Computed values

* bare Cu(111), reaction SiMe2(tBu)(NMe2) → SiMe2(tBu)* + NMe2* (SiMe2(tBu)(NMe2) = (tert-butyl)(dimethylamino)dimethylsilane), 0.88 nm² cell: rev-vdW-DF2//r2SCAN+rVV10 (remark: not checked against measurements) reaction energy from the separated reactants to the adsorbed products -0.04 eV
* an isolated pair of neutral Sb and Lu atoms, lowest electronic state found, head-on collision, by centre-of-mass energy: scalar-relativistic r2SCAN (remark: not checked against measurements) r<sub>min</sub> at 1 eV 2.076 Å, r<sub>min</sub> at 3 eV 1.981 Å, r<sub>min</sub> at 10 eV 1.785 Å, r<sub>min</sub> at 30 eV 1.537 Å, r<sub>min</sub> at 100 eV 1.243 Å, r<sub>min</sub> at 300 eV 0.980 Å
* gaseous Sc(vinyl)Cl2, name: dichloro(vinyl)scandium: r2SCAN-D4//ωB97X-D3(BJ) (remark: not checked against measurements) IE_v 9.88 eV, adiabatic ionisation energy to the rearranged cation 8.84 eV, EA_v 0.89 eV, adiabatic electron affinity EA_ad (anion undergoes rearrangement) 1.21 eV, vertical detachment energy of the rearranged anion 1.63 eV
* dissociation C<sub>2</sub>H<sub>6</sub>O<sub>2</sub> ⇌ C<sub>2</sub>H<sub>5</sub>O<sub>2</sub>⁻ + H⁺ in water, ligand, in any protonation state: ethylene glycol: LC-ωPBE-D3(BJ)/SMD//B3LYP-D4 with no outer waters and a literature proton hydration energy (remark: the same calculation in ωB97M-V/SMD missed its lab check; the method's mean absolute error on like measurements is 3.8 log units) acid dissociation exponent at 25 °C 25.1
* A15 Mo<sub>3</sub>Si: r2SCAN + Boltzmann transport with electron-phonon scattering (remark: this method missed its lab check) intrinsic (phonon-limited) resistivity ρ at 295 K 13.0 uOhm cm, phonon-limited electron mean free path at 295 K, calculated as ρλ divided by the phonon-limited resistivity 7.37 nm
* tetragonal TiAl (P4/mmm), B interstitial migration, B surrounded by 3 Al and 3 Ti at the rate-determining saddle point for three-dimensional diffusion: r2SCAN meta-GGA (remark: run without spin, though r2SCAN would give the crystal moments) nearest B–Al separation 1.95 Å, nearest B–Ti separation 1.99 Å, distance from B to the nearest ideal Al lattice site 1.38 Å, boron hopping distance 2.83 Å
* a-Ga<sub>2</sub>O<sub>3</sub>, O atom (bonded to 3 Ga; 2.67 Å from the defect) at an O vacancy holding two H (charge +2; as one H on metal and a hydroxyl; the missing O was bonded to 3 Ga; nearest metals Ga at 1.8 Å, Ga at 1.9 Å, Ga at 2.2 Å, Ga at 2.8 Å and Ga at 2.9 Å): r2SCAN meta-GGA (remark: not checked against measurements; a learned potential made the glass; without the cell's charged background, about 0.2 eV higher per unit of positive charge; with the core hole its sign may differ) O 1s binding energy shift in the initial-state approximation, relative to the O mean in the pristine film -0.16 eV, ΔE<sub>B</sub>(O 1s, initial state) with respect to the same site in the defect-free cell 0.12 eV
* Si(100)-(2×1), with one OH and one H on each dimer, and every OH on the same side of the row, Cl atom (in Cl2Hf; bonded to Hf; one of 2 alike) of the adsorbed product of the step O-H* + O-HfCl3* → (O)2HfCl2* + HCl (earlier: HfCl4 binds at O-H and loses Cl as HCl), coverage 0.85 per nm²: PBEsol ΔSCF on r2SCAN+rVV10 geometries (remark: not checked against measurements; the product may have lower forms) Cl 2p3/2 core-level shift (CLS) from the line of Cl bound to Hf in gas-phase HfCl<sub>4</sub> -2.14 eV
* gas-phase dissociative electron attachment e⁻ + AlMe2(NEtMe) → AlMe2⁻ + NEtMe: CCSD(T)//ωB97X-D3(BJ) (remark: not checked against measurements) thermochemical reaction threshold ΔE(0 K) 3.15 eV
* unimolecular gas-phase decomposition of Ni(C<sub>2</sub>H<sub>4</sub>)(CO) to Ni(C<sub>2</sub>H<sub>4</sub>) + CO: r2SCAN-D4//ωB97X-D3(BJ) (remark: not checked against measurements) bond strength (BDE, 0 K) 2.48 eV
* adsorbed atomic hafnium on Hf/N-terminated HfN(100), surface cell area 1.03 nm²: r2SCAN+rVV10//rev-vdW-DF2 (remark: not checked against measurements; the program warned about an electronic state; may be too high, as it was run without spin) average formation energy per adsorbate with respect to solid Hf, 12.7 adsorbates/nm² 0.23 eV
* wurtzite AlN(0001) thin-film capacitor with its top and bottom Pd(111) electrodes shorted together, thickness = 8 cation planes, misfit strain applied to the fcc Pd electrodes, abrupt interfaces and a single domain assumed: RPBE on r2SCAN+rVV10 geometries (remark: the same calculation in r2SCAN+rVV10 missed its lab check; includes any change in the interface's bonding) n-type SBH difference between polarization states (away from minus toward the electrode) 0.36 eV